monoclinic (P21/c) HfO2 with Al on 6.25% of the cation sites and V on 6.25% of the cation sites, stress-free, one quasi-random Hf28Al2V2O64 cell | HSE06 | average clamped static dielectric constant 19.5 | lowest principal static κ at fixed strain 15.0 | middle principal static relative permittivity at fixed strain 21.1 | largest eigenvalue of the static dielectric tensor at fixed strain 22.4
monoclinic Hf$_{0.5}$Zr$_{0.5}$O$_2$ (P21/c), +2% biaxial strain relative to the polar phase's (001) plane, lowest-energy orientation for this phase, one Hf$_{16}$Zr$_{16}$O$_{64}$ SQS cell | LDA (remark: not checked against measurements) | average clamped static dielectric constant 18.3 | ε$_{zz}$(0) at fixed strain, z along the film normal, long and twofold axes perpendicular to z 21.0 | mean electronic dielectric constant 5.12 | lowest principal static κ at fixed strain 15.3 | middle principal static relative permittivity at fixed strain 18.5 | largest eigenvalue of the static dielectric tensor at fixed strain 21.0
HfO$_2$, tetragonal, S.G. P42/nmc, 6.25% of cation sites occupied by Ti, +2% biaxial strain relative to the polar phase's (111) plane, lowest-energy orientation for this phase, one Hf$_{30}$Ti$_2$O$_{64}$ SQS cell | r2SCAN+rVV10 (remark: this method missed its lab check; the tetragonal cell is distorted, and is tetragonal only on average) | average clamped static dielectric constant 40.3 | out-of-plane static permittivity at fixed strain, fourfold axis about 55° from the film normal 35.3 | lowest principal static κ at fixed strain 18.4 | middle principal static relative permittivity at fixed strain 35.6 | largest eigenvalue of the static dielectric tensor at fixed strain 66.7
tetragonal-phase HfO$_2$ with space group P42/nmc, -3% biaxial strain relative to the polar phase's (011) plane, lowest-energy orientation for this phase | r2SCAN+rVV10 (remark: this method missed its lab check; the tetragonal cell is distorted, and is tetragonal only on average) | average clamped static dielectric constant 17.6 | out-of-plane static permittivity at fixed strain, fourfold axis about 45° from the film normal 13.8 | lowest principal static κ at fixed strain 12.9 | middle principal static relative permittivity at fixed strain 19.0 | largest eigenvalue of the static dielectric tensor at fixed strain 21.0
Be-doped tetragonal (P42/nmc) HfO$_2$ with Be on 3.12% of cation sites and compensating vacancies on 1.56% of O sites, zero stress, one Hf$_{31}$BeO$_{63}$ special quasirandom structure (SQS) | PBEsol (remark: the same calculation in r2SCAN+rVV10 missed its lab check; the tetragonal cell is distorted, and is tetragonal only on average; the cell is held, and may deform if free) | average clamped static dielectric constant 39.3 | lowest principal static κ at fixed strain 20.1 | middle principal static relative permittivity at fixed strain 40.4 | largest eigenvalue of the static dielectric tensor at fixed strain 57.3
Sr-doped polar orthorhombic Hf$_{0.5}$Zr$_{0.5}$O$_2$ (Pca2₁) with Sr on 6.25% of cation sites and charge-compensating vacancies on 3.12% of O sites, (001) thin film under 0% biaxial strain, one quasirandom Hf$_{15}$Zr$_{15}$Sr$_2$O$_{62}$ supercell | LDA (remark: not checked against measurements) | average clamped static dielectric constant 23.0 | clamped out-of-plane dielectric constant of the film (static) 25.0 | mean electronic dielectric constant 5.20 | long-axis (a) static dielectric constant, strain-clamped 20.5 | κ along b (static, fixed strain) 23.6 | clamped static relative permittivity along the polar axis c 25.0
polar o-phase (Pca21) HfO$_2$ containing uncompensated O vacancies at a site concentration of 3.12%, (111) film under -2% biaxial epitaxial strain, Hf$_{32}$O$_{62}$ cell | PBEsol (remark: not checked against measurements) | average clamped static dielectric constant 21.4 | clamped out-of-plane dielectric constant of the film (static) 22.8 | mean electronic dielectric constant 5.54 | long-axis (a) static dielectric constant, strain-clamped 19.3 | κ along b (static, fixed strain) 23.3 | clamped static relative permittivity along the polar axis c 21.6
Hf$_{0.5}$Zr$_{0.5}$O$_2$ with the monoclinic P21/c structure and dual cation substitution by La (12.5%) and W (6.25%), zero stress, one Hf$_{13}$Zr$_{13}$La$_4$W$_2$O$_{64}$ special quasirandom structure (SQS) | r²SCAN (remark: the monoclinic phase is strongly distorted; linear only in small fields) | average clamped static dielectric constant 29.7 | lowest principal static κ at fixed strain 19.0 | middle principal static relative permittivity at fixed strain 30.6 | largest eigenvalue of the static dielectric tensor at fixed strain 39.4
Ca-doped tetragonal (P42/nmc) ZrO$_2$ with Ca on 6.25% of cation sites and compensating vacancies on 3.12% of O sites, zero stress, one Zr$_{30}$Ca$_2$O$_{62}$ special quasirandom structure (SQS) | r²SCAN (remark: the same calculation in r2SCAN+rVV10 missed its lab check; the tetragonal cell is distorted, and is tetragonal only on average; the cell is held, and may deform if free; functionals disagree widely) | average clamped static dielectric constant 56.9 | lowest principal static κ at fixed strain 26.4 | middle principal static relative permittivity at fixed strain 47.6 | largest eigenvalue of the static dielectric tensor at fixed strain 96.8
monoclinic (P21/c) HfO2 with Zr on 75% of the cation sites, with the dopants filling adjacent cation planes in turn, normal to the polar phase's c axis, stress-free, Zr24Hf8O64 cell | r²SCAN | average clamped static dielectric constant 19.4 | lowest principal static κ at fixed strain 16.0 | middle principal static relative permittivity at fixed strain 20.2 | largest eigenvalue of the static dielectric tensor at fixed strain 22.1
tetragonal (P42/nmc) Hf0.25Zr0.75O2 with Ba on 6.25% of the cation sites and compensating vacancies on 3.12% of the O sites, stress-free, one quasi-random Zr23Hf7Ba2O62 cell | r²SCAN (remark: the same calculation in r2SCAN+rVV10 missed its lab check; the tetragonal cell is distorted, and is tetragonal only on average; linear only in small fields) | average clamped static dielectric constant 39.4 | lowest principal static κ at fixed strain 30.0 | middle principal static relative permittivity at fixed strain 38.3 | largest eigenvalue of the static dielectric tensor at fixed strain 49.8
HfO$_2$, tetragonal, S.G. P42/nmc, 6.25% of cation sites occupied by Sn, 0% biaxial strain relative to the polar phase's (111) plane, lowest-energy orientation for this phase, one Hf$_{30}$Sn$_2$O$_{64}$ SQS cell | r²SCAN (remark: the same calculation in r2SCAN+rVV10 missed its lab check; the tetragonal cell is distorted, and is tetragonal only on average) | average clamped static dielectric constant 53.4 | out-of-plane static permittivity at fixed strain, fourfold axis about 55° from the film normal 49.8 | lowest principal static κ at fixed strain 17.2 | middle principal static relative permittivity at fixed strain 63.5 | largest eigenvalue of the static dielectric tensor at fixed strain 79.4
Ruddlesden-Popper Sr3Ti2O7 with 2 Zr for Ti in 2 formula units, lowest arrangement found, stress-free, space group P21/m, the ideal Ruddlesden-Popper cell's axes a ≤ b, single domain at 0 K and fixed strain | r2SCAN+rVV10 with PBEsol's Born charges and ε∞ (remark: this method missed its lab check; functionals disagree on whether it's polar; its symmetry isn't settled) | directionally averaged static relative permittivity ε$_r$ 45.6 | static dielectric constant ε$_0$ in the a direction 57.2 | b-axis static dielectric constant 57.2 | static dielectric constant along c 22.6
rutile TiO2 with 1 Al for Ti and 1 interstitial H in 8 formula units, lowest arrangement found, (110) film clamped to the lattice of MoO2, space group P1, the ideal rutile cell's axes a ≤ b, single domain at 0 K and fixed strain | LDA (remark: the same calculation in r2SCAN+rVV10 missed its lab check; undoped rutile TiO2 comes out much too soft) | directionally averaged static relative permittivity ε$_r$ 53.8 | static dielectric constant perpendicular to the film 48.6 | static dielectric constant ε$_0$ in the a direction 40.4 | b-axis static dielectric constant 42.5 | static dielectric constant along c 78.3
O-deficient, Sr-doped monoclinic ZrO$_2$ (P21/c), 6.25% of cation sites holding Sr and 3.12% of O sites empty for charge neutrality, +2% biaxial strain relative to the polar phase's (001) plane, lowest-energy orientation for this phase, one Zr$_{30}$Sr$_2$O$_{62}$ SQS cell | PBEsol (remark: not checked against measurements) | average clamped static dielectric constant 21.2 | ε$_{zz}$(0) at fixed strain, z along the film normal, long and twofold axes perpendicular to z 23.9 | mean electronic dielectric constant 5.14 | lowest principal static κ at fixed strain 18.5 | middle principal static relative permittivity at fixed strain 21.2 | largest eigenvalue of the static dielectric tensor at fixed strain 24.0
ZrO$_2$ with the monoclinic P21/c structure and dual cation substitution by Sc (6.25%) and Mo (3.12%), zero stress, one Zr$_{29}$Sc$_2$MoO$_{64}$ special quasirandom structure (SQS) | HSE06 | average clamped static dielectric constant 19.9 | lowest principal static κ at fixed strain 16.3 | middle principal static relative permittivity at fixed strain 20.6 | largest eigenvalue of the static dielectric tensor at fixed strain 22.8